{"formula": "CsCl-type RhIn", "sg": "Pm-3m", "case": "+0.5% uniaxial strain along [111]", "xc": "PBEsol+DMFT", "highest long-lived on-site d-electron moment in the paramagnetic (PM) phase [μ_B]": 0.094, "largest unscreened (instantaneous) d-shell local moment [μ_B]": 1.144, "m*/m_band": 1.143}
{"formula": "wolframite-type NiMoO4", "sg": "P2/c", "case": "at 5 GPa", "xc": "PBEsol+DMFT", "highest long-lived on-site d-electron moment in the paramagnetic (PM) phase [μ_B]": 1.821, "largest unscreened (instantaneous) d-shell local moment [μ_B]": 1.876}
{"formula": "Co4NiCu3 intermetallic", "sg": "#166", "case": "-0.5% equibiaxial strain in (10-10)", "xc": "PBEsol+DMFT", "highest long-lived on-site d-electron moment in the paramagnetic (PM) phase [μ_B]": 0.929, "largest unscreened (instantaneous) d-shell local moment [μ_B]": 1.625, "m*/m_band": 2.386}
{"formula": "Fe4Rh5Zn", "sg": "P4/mmm", "xc": "PBEsol+DMFT", "highest long-lived on-site d-electron moment in the paramagnetic (PM) phase [μ_B]": 2.866, "largest unscreened (instantaneous) d-shell local moment [μ_B]": 3.019}
{"formula": "MnFe14Si (manganese iron silicide)", "sg": "#65", "case": "[100] axis strained uniaxially by +0.75%", "xc": "PBEsol+DMFT", "highest long-lived on-site d-electron moment in the paramagnetic (PM) phase [μ_B]": 2.493, "largest unscreened (instantaneous) d-shell local moment [μ_B]": 2.942}
{"formula": "Cu2FeAlO4 (copper iron aluminum oxide)", "sg": "#149", "xc": "PBEsol+DMFT", "highest long-lived on-site d-electron moment in the paramagnetic (PM) phase [μ_B]": 4.755, "largest unscreened (instantaneous) d-shell local moment [μ_B]": 4.779}
{"formula": "La2CoAg intermetallic", "sg": "#11", "xc": "PBEsol+DMFT", "highest long-lived on-site d-electron moment in the paramagnetic (PM) phase [μ_B]": 0.145, "largest unscreened (instantaneous) d-shell local moment [μ_B]": 1.446, "m*/m_band": 1.134}
{"formula": "RbCuInF6", "sg": "P-31c", "xc": "PBEsol+DMFT", "highest long-lived on-site d-electron moment in the paramagnetic (PM) phase [μ_B]": 0.961, "largest unscreened (instantaneous) d-shell local moment [μ_B]": 0.981}
{"formula": "Ruddlesden-Popper La2CoO4", "sg": "#139", "xc": "PBEsol+DMFT", "highest long-lived on-site d-electron moment in the paramagnetic (PM) phase [μ_B]": 2.770, "largest unscreened (instantaneous) d-shell local moment [μ_B]": 2.818}
{"formula": "Ti2Fe7", "sg": "Fmmm", "xc": "PBEsol+DMFT", "highest long-lived on-site d-electron moment in the paramagnetic (PM) phase [μ_B]": 1.079, "largest unscreened (instantaneous) d-shell local moment [μ_B]": 2.058, "m*/m_band": 2.251}
{"formula": "Na2VS2F", "sg": "#12", "xc": "PBEsol+DMFT", "highest long-lived on-site d-electron moment in the paramagnetic (PM) phase [μ_B]": 1.692, "largest unscreened (instantaneous) d-shell local moment [μ_B]": 2.289, "m*/m_band": 3.198}
{"formula": "NbVInC", "sg": "P-3m1", "xc": "PBEsol+DMFT", "highest long-lived on-site d-electron moment in the paramagnetic (PM) phase [μ_B]": 0.219, "largest unscreened (instantaneous) d-shell local moment [μ_B]": 1.821, "m*/m_band": 1.199}
{"formula": "Co3Ni intermetallic", "sg": "#194", "case": "[1-100] axis strained uniaxially by -1.6%", "xc": "PBEsol+DMFT", "highest long-lived on-site d-electron moment in the paramagnetic (PM) phase [μ_B]": 0.851, "largest unscreened (instantaneous) d-shell local moment [μ_B]": 1.622, "m*/m_band": 2.299}
{"formula": "Co5PdAl6 intermetallic", "sg": "#65", "case": "[010] axis strained uniaxially by +1.5%", "xc": "PBEsol+DMFT", "highest long-lived on-site d-electron moment in the paramagnetic (PM) phase [μ_B]": 0.291, "largest unscreened (instantaneous) d-shell local moment [μ_B]": 1.343, "m*/m_band": 1.528}
{"formula": "CoPtCu2Al4", "sg": "P4mm", "xc": "PBEsol+DMFT", "highest long-lived on-site d-electron moment in the paramagnetic (PM) phase [μ_B]": 0.295, "largest unscreened (instantaneous) d-shell local moment [μ_B]": 1.334, "m*/m_band": 1.385}
{"formula": "MgCoPtIn intermetallic", "sg": "#123", "xc": "PBEsol+DMFT", "highest long-lived on-site d-electron moment in the paramagnetic (PM) phase [μ_B]": 0.320, "largest unscreened (instantaneous) d-shell local moment [μ_B]": 1.374, "m*/m_band": 1.478}
{"formula": "Ni8N (nickel nitride)", "sg": "#225", "case": "uniaxially strained by +1.5% along [001], zero transverse strain", "xc": "PBEsol+DMFT", "highest long-lived on-site d-electron moment in the paramagnetic (PM) phase [μ_B]": 0.586, "largest unscreened (instantaneous) d-shell local moment [μ_B]": 1.062, "m*/m_band": 2.452}
{"formula": "SnB2VO6", "sg": "#148", "case": "uniaxially strained by -2.4% along [0001], zero transverse strain", "xc": "PBEsol+DMFT", "highest long-lived on-site d-electron moment in the paramagnetic (PM) phase [μ_B]": 0.997, "largest unscreened (instantaneous) d-shell local moment [μ_B]": 1.530}
{"formula": "NiRu3Co2", "sg": "Amm2", "case": "+1.5% biaxial strain in the (100) plane", "xc": "PBEsol+DMFT", "highest long-lived on-site d-electron moment in the paramagnetic (PM) phase [μ_B]": 0.650, "largest unscreened (instantaneous) d-shell local moment [μ_B]": 1.621, "m*/m_band": 1.688}
{"formula": "PrMo2Si2C", "sg": "#123", "case": "-2.25% equibiaxial strain in (001)", "xc": "PBEsol+DMFT", "highest long-lived on-site d-electron moment in the paramagnetic (PM) phase [μ_B]": 0.126, "largest unscreened (instantaneous) d-shell local moment [μ_B]": 1.714, "m*/m_band": 1.090}
{"formula": "W3MoCu2Al10", "sg": "P4/mmm", "case": "+0.5% biaxial strain in the (001) plane", "xc": "PBEsol+DMFT", "highest long-lived on-site d-electron moment in the paramagnetic (PM) phase [μ_B]": 0.104, "largest unscreened (instantaneous) d-shell local moment [μ_B]": 1.685, "m*/m_band": 1.028}
{"formula": "Ta3TiC2Pb2", "sg": "#156", "xc": "PBEsol+DMFT", "highest long-lived on-site d-electron moment in the paramagnetic (PM) phase [μ_B]": 0.088, "largest unscreened (instantaneous) d-shell local moment [μ_B]": 1.578, "m*/m_band": 1.031}
{"formula": "C15 TaCo2", "xc": "PBEsol+DMFT", "highest long-lived on-site d-electron moment in the paramagnetic (PM) phase [μ_B]": 0.272, "largest unscreened (instantaneous) d-shell local moment [μ_B]": 1.499, "m*/m_band": 1.411}
{"formula": "ScFe2AlO6 (scandium iron aluminum oxide)", "sg": "#123", "xc": "PBEsol+DMFT", "highest long-lived on-site d-electron moment in the paramagnetic (PM) phase [μ_B]": 3.774, "largest unscreened (instantaneous) d-shell local moment [μ_B]": 3.939}